| Crystal | Space group | Case | Method | N(E) within ~0.4 eV of EF [states/eV per atom] |
|---|---|---|---|---|
| PtNb₇ | No. 166 | Au_{Pt}, 1 out of 4 | DFT (PBEsol) | 0.829 |
| Nb₃Ta₂CN₄ | No. 187 | - | r2SCAN meta-GGA | 0.304 |